compound; system; method; result
protolysis transition state (MoF5 + (CH3)3CNH2 → Mo((CH3)3CNH)F4 + HF, gas phase); doublet path; ωB97X-D3(BJ); "breaking Mo–F bond length 2.36 angstrom; breaking-bond Mo-F MBO 0.34; breaking H–N bond length 1.51 angstrom; breaking-bond H-N MBO 0.19; length of the forming Mo–N bond 1.98 angstrom; Mayer bond order of the incipient Mo···N bond 0.95"
saddle point for the gas-phase MoCl3F3 + HCl → MoCl4F2 + HF protonolysis reaction; singlet path; ωB97X-D3(BJ); "breaking Mo–F bond length 2.10 angstrom; breaking-bond Mo-F MBO 0.50; breaking H–Cl bond length 1.45 angstrom; breaking-bond H-Cl MBO 0.60; length of the forming Mo–Cl bond 2.78 angstrom; Mayer bond order of the incipient Mo···Cl bond 0.57"